Relaxed structures from a DFT study of the etch step (*Ge)SiF3 + F(g) → *Ge• + SiF4(g) (F• breaking the last Si-Ge back bond, from the Si side) on Ge(111), with one H on each top Ge atom

They can include metastable forms and reference structures, such as a clean host or a free molecule. Learned potentials proposed many of the starting structures, and made any amorphous part.

A slab (F3Ge54H17Si), relaxed in r2SCAN+rVV10 with the first 27 atoms held:
75
Lattice="11.9997 0 0 -5.9999 10.3921 0 0 0 25" pbc="T T F"
H 0 0 6
H 4 0 6
H 8 0 6
H -2 3.464 6
H 2 3.464 6
H 6 3.464 6
H -4 6.928 6
H 0 6.928 6
H 4 6.928 6
Ge 0 0 7.541
Ge 4 0 7.541
Ge 8 0 7.541
Ge -2 3.464 7.541
Ge 2 3.464 7.541
Ge 6 3.464 7.541
Ge -4 6.928 7.541
Ge 0 6.928 7.541
Ge 4 6.928 7.541
Ge 0 2.309 8.358
Ge 4 2.309 8.358
Ge 8 2.309 8.358
Ge -2 5.773 8.358
Ge 2 5.773 8.358
Ge 6 5.773 8.358
Ge -4 9.237 8.358
Ge 0 9.237 8.358
Ge 4 9.237 8.358
Ge 0.002 2.308 10.795
Ge 4.002 2.305 10.793
Ge 8.002 2.308 10.795
Ge -1.998 5.771 10.795
Ge 2 5.771 10.795
Ge 6.004 5.771 10.794
Ge -3.995 9.238 10.793
Ge -0.001 9.237 10.793
Ge 4.002 9.238 10.795
Ge 2.003 1.153 11.613
Ge 6.004 1.153 11.612
Ge 10.003 1.153 11.616
Ge 0.003 4.616 11.616
Ge 4.004 4.613 11.604
Ge 8.004 4.616 11.616
Ge -1.997 8.08 11.613
Ge 2.001 8.082 11.604
Ge 6.006 8.082 11.604
Ge 4.005 4.6 14.043
Ge 1.99 8.087 14.042
Ge 6.018 8.087 14.043
Ge 2.005 1.151 14.052
Ge 6.005 1.151 14.052
Ge 10.005 1.151 14.057
Ge 0.004 4.615 14.057
Ge 8.005 4.615 14.057
Ge -1.995 8.08 14.052
Ge -1.994 3.46 14.841
Ge 2.003 3.459 14.841
Ge 6.009 3.458 14.842
Ge -3.991 6.922 14.841
Ge 0.003 6.923 14.842
Ge 4.005 6.924 14.791
Ge -5.994 10.391 14.843
Ge -1.994 10.388 14.835
Ge 2.006 10.391 14.842
H -1.991 3.458 16.381
H 2.017 3.459 16.381
H 6 3.456 16.382
H -3.995 6.93 16.381
H 0.011 6.93 16.381
H -5.987 10.38 16.382
H -1.992 10.387 16.376
H 2.004 10.379 16.382
Si 4.011 6.921 17.142
F 2.726 6.218 17.739
F 5.264 6.157 17.733
F 4.047 8.386 17.741

A slab (F3Ge54H17Si), relaxed in r2SCAN+rVV10 with the first 27 atoms held:
75
Lattice="11.9997 0 0 -5.9999 10.3921 0 0 0 25" pbc="T T F"
H 0 0 6
H 4 0 6
H 8 0 6
H -2 3.464 6
H 2 3.464 6
H 6 3.464 6
H -4 6.928 6
H 0 6.928 6
H 4 6.928 6
Ge 0 0 7.541
Ge 4 0 7.541
Ge 8 0 7.541
Ge -2 3.464 7.541
Ge 2 3.464 7.541
Ge 6 3.464 7.541
Ge -4 6.928 7.541
Ge 0 6.928 7.541
Ge 4 6.928 7.541
Ge 0 2.309 8.358
Ge 4 2.309 8.358
Ge 8 2.309 8.358
Ge -2 5.773 8.358
Ge 2 5.773 8.358
Ge 6 5.773 8.358
Ge -4 9.237 8.358
Ge 0 9.237 8.358
Ge 4 9.237 8.358
Ge 0.002 2.309 10.795
Ge 4.002 2.306 10.793
Ge 8.003 2.308 10.795
Ge -1.997 5.772 10.795
Ge 2.001 5.772 10.795
Ge 6.005 5.771 10.794
Ge -3.994 9.238 10.793
Ge 0 9.239 10.793
Ge 4.003 9.238 10.794
Ge 2.003 1.153 11.612
Ge 6.004 1.154 11.612
Ge 10.004 1.153 11.615
Ge 0.004 4.616 11.615
Ge 4.004 4.615 11.604
Ge 8.005 4.616 11.615
Ge -1.995 8.08 11.612
Ge 2.002 8.083 11.604
Ge 6.007 8.082 11.604
Ge 4.006 4.6 14.043
Ge 1.993 8.088 14.042
Ge 6.021 8.087 14.042
Ge 2.006 1.151 14.052
Ge 6.006 1.152 14.051
Ge 10.006 1.152 14.056
Ge 0.007 4.615 14.056
Ge 8.007 4.616 14.056
Ge -1.993 8.08 14.051
Ge 8.007 0 14.841
Ge -1.992 3.46 14.84
Ge 2.005 3.458 14.842
Ge 6.011 3.46 14.841
Ge -3.988 6.923 14.841
Ge 0.006 6.923 14.841
Ge 4.008 6.924 14.793
Ge -5.993 10.391 14.841
Ge -1.992 10.389 14.835
H -1.99 3.459 16.381
H 2.018 3.456 16.381
H 6.002 3.46 16.381
H -3.99 6.931 16.381
H 0.016 6.931 16.381
H -5.986 10.379 16.381
H -1.99 10.387 16.376
H 2.002 10.382 16.38
Si 4.008 6.936 17.145
F 2.779 6.142 17.748
F 3.929 8.403 17.731
F 5.312 6.277 17.751

A slab (F3Ge54H17Si), relaxed in r2SCAN+rVV10 with the first 27 atoms held:
75
Lattice="11.9997 0 0 -5.9999 10.3921 0 0 0 25" pbc="T T F"
H 0 0 6
H 4 0 6
H 8 0 6
H -2 3.464 6
H 2 3.464 6
H 6 3.464 6
H -4 6.928 6
H 0 6.928 6
H 4 6.928 6
Ge 0 0 7.541
Ge 4 0 7.541
Ge 8 0 7.541
Ge -2 3.464 7.541
Ge 2 3.464 7.541
Ge 6 3.464 7.541
Ge -4 6.928 7.541
Ge 0 6.928 7.541
Ge 4 6.928 7.541
Ge 0 2.309 8.358
Ge 4 2.309 8.358
Ge 8 2.309 8.358
Ge -2 5.773 8.358
Ge 2 5.773 8.358
Ge 6 5.773 8.358
Ge -4 9.237 8.358
Ge 0 9.237 8.358
Ge 4 9.237 8.358
Ge 0.002 2.308 10.795
Ge 4.002 2.305 10.793
Ge 8.003 2.308 10.795
Ge -1.998 5.772 10.795
Ge 2 5.771 10.795
Ge 6.004 5.771 10.794
Ge -3.995 9.238 10.793
Ge -0.001 9.238 10.793
Ge 4.002 9.238 10.795
Ge 2.003 1.153 11.613
Ge 6.004 1.153 11.612
Ge 10.004 1.153 11.616
Ge 0.003 4.616 11.616
Ge 4.004 4.614 11.604
Ge 8.005 4.616 11.616
Ge -1.997 8.08 11.613
Ge 2.001 8.082 11.604
Ge 6.006 8.082 11.604
Ge 4.006 4.599 14.043
Ge 1.991 8.088 14.042
Ge 6.019 8.088 14.043
Ge 2.006 1.151 14.052
Ge 6.005 1.151 14.052
Ge 10.005 1.152 14.056
Ge 0.005 4.616 14.056
Ge 8.006 4.615 14.056
Ge -1.995 8.08 14.052
Ge 0.007 0 14.842
Ge 8.007 -0.001 14.841
Ge -1.993 3.46 14.841
Ge 2.004 3.459 14.841
Ge 6.01 3.458 14.842
Ge -3.991 6.922 14.841
Ge 0.003 6.923 14.842
Ge 4.006 6.924 14.79
Ge -1.993 10.388 14.836
H -1.991 3.459 16.382
H 2.017 3.459 16.381
H 6.003 3.455 16.381
H -3.995 6.929 16.381
H 0.01 6.93 16.381
H -5.985 10.383 16.381
H -1.991 10.387 16.377
H 2.005 10.38 16.381
Si 4.012 6.925 17.142
F 5.245 6.13 17.733
F 2.71 6.257 17.742
F 4.088 8.389 17.735

A slab (F3Ge54H17Si), relaxed in r2SCAN+rVV10 with the first 27 atoms held:
75
Lattice="11.9997 0 0 -5.9999 10.3921 0 0 0 27.5" pbc="T T F"
H 0 0 6
H 4 0 6
H 8 0 6
H -2 3.464 6
H 2 3.464 6
H 6 3.464 6
H -4 6.928 6
H 0 6.928 6
H 4 6.928 6
Ge 0 0 7.541
Ge 4 0 7.541
Ge 8 0 7.541
Ge -2 3.464 7.541
Ge 2 3.464 7.541
Ge 6 3.464 7.541
Ge -4 6.928 7.541
Ge 0 6.928 7.541
Ge 4 6.928 7.541
Ge 0 2.309 8.358
Ge 4 2.309 8.358
Ge 8 2.309 8.358
Ge -2 5.773 8.358
Ge 2 5.773 8.358
Ge 6 5.773 8.358
Ge -4 9.237 8.358
Ge 0 9.237 8.358
Ge 4 9.237 8.358
Ge 0.002 2.308 10.795
Ge 4.002 2.305 10.793
Ge 8.003 2.308 10.795
Ge -1.998 5.772 10.795
Ge 2 5.771 10.795
Ge 6.004 5.771 10.794
Ge -3.995 9.238 10.793
Ge -0.001 9.238 10.793
Ge 4.002 9.238 10.795
Ge 2.003 1.153 11.613
Ge 6.004 1.153 11.612
Ge 10.004 1.153 11.616
Ge 0.003 4.616 11.615
Ge 4.004 4.613 11.604
Ge 8.004 4.616 11.615
Ge -1.997 8.08 11.612
Ge 2.001 8.082 11.603
Ge 6.006 8.082 11.604
Ge 4.006 4.599 14.043
Ge 1.991 8.088 14.042
Ge 6.019 8.088 14.042
Ge 2.005 1.151 14.052
Ge 6.005 1.151 14.052
Ge 10.006 1.152 14.057
Ge 0.005 4.616 14.056
Ge 8.005 4.615 14.057
Ge -1.995 8.08 14.052
Ge 0.007 -0.001 14.843
Ge 8.007 -0.001 14.842
Ge -1.993 3.46 14.84
Ge 2.004 3.459 14.841
Ge 6.01 3.458 14.842
Ge -3.991 6.922 14.841
Ge 0.003 6.923 14.841
Ge 4.006 6.924 14.789
Ge -1.993 10.388 14.835
H -1.991 3.459 16.381
H 2.017 3.459 16.381
H 6.001 3.455 16.382
H -3.994 6.93 16.38
H 0.011 6.931 16.381
H -5.986 10.381 16.382
H -1.99 10.387 16.376
H 2.006 10.379 16.381
Si 4.012 6.923 17.141
F 2.724 6.226 17.739
F 5.261 6.153 17.732
F 4.055 8.387 17.738

A slab (F4Ge54H17Si), relaxed in r2SCAN+rVV10 with the first 27 atoms held:
76
Lattice="11.9997 0 0 -5.9999 10.3921 0 0 0 27.5" pbc="T T F"
H 0 0 6
H 4 0 6
H 8 0 6
H -2 3.464 6
H 2 3.464 6
H 6 3.464 6
H -4 6.928 6
H 0 6.928 6
H 4 6.928 6
Ge 0 0 7.541
Ge 4 0 7.541
Ge 8 0 7.541
Ge -2 3.464 7.541
Ge 2 3.464 7.541
Ge 6 3.464 7.541
Ge -4 6.928 7.541
Ge 0 6.928 7.541
Ge 4 6.928 7.541
Ge 0 2.309 8.358
Ge 4 2.309 8.358
Ge 8 2.309 8.358
Ge -2 5.773 8.358
Ge 2 5.773 8.358
Ge 6 5.773 8.358
Ge -4 9.237 8.358
Ge 0 9.237 8.358
Ge 4 9.237 8.358
Ge 0.009 2.305 10.792
Ge 4.011 2.317 10.792
Ge 8.01 2.305 10.792
Ge -1.99 5.767 10.792
Ge 2.019 5.774 10.791
Ge 6.002 5.772 10.792
Ge -4 9.225 10.792
Ge 0.022 9.225 10.793
Ge 4.009 9.222 10.791
Ge 9.999 1.149 11.624
Ge 2.003 1.154 11.617
Ge 5.996 1.152 11.618
Ge 0.006 4.623 11.625
Ge 7.995 4.622 11.627
Ge -1.999 8.087 11.618
Ge 3.999 4.627 11.656
Ge 2.007 8.079 11.655
Ge 5.993 8.081 11.654
Ge 2.01 1.151 14.049
Ge 6.025 1.152 14.05
Ge 10.014 1.135 14.06
Ge 0.025 4.617 14.062
Ge 8.006 4.615 14.064
Ge 4.019 4.747 14.093
Ge 2.137 8.005 14.092
Ge 5.9 8.005 14.09
Ge -1.984 8.063 14.051
Ge -1.993 3.461 14.834
Ge 2.04 3.48 14.829
Ge 5.972 3.478 14.828
Ge 0.04 6.948 14.827
Ge 7.975 6.947 14.827
Ge 2.003 10.349 14.825
Ge -1.992 10.388 14.821
Ge 6.007 10.352 14.827
Ge 4.003 6.931 15.325
H 0.007 0.001 16.368
H 8.005 0.001 16.367
H -1.99 3.458 16.374
H 2.003 3.457 16.37
H 6.01 3.455 16.369
H -3.988 6.925 16.368
H 0.002 6.925 16.368
H -1.992 10.389 16.362
F 2.728 5.944 18.37
F 5.299 5.945 18.369
F 4.012 8.168 18.554
Si 4.013 6.648 18.911
F 4.015 6.52 20.47
